DFT results

- NaCa4Ta3O12 (Im-3m): vdW-DF2 (remark: doubtful) reciprocal of the direction-averaged inverse hole effective mass 2.949 m_e
- SnO (Pmn2_1): rev-vdW-DF2 reciprocal of the direction-averaged inverse hole effective mass 0.884 m_e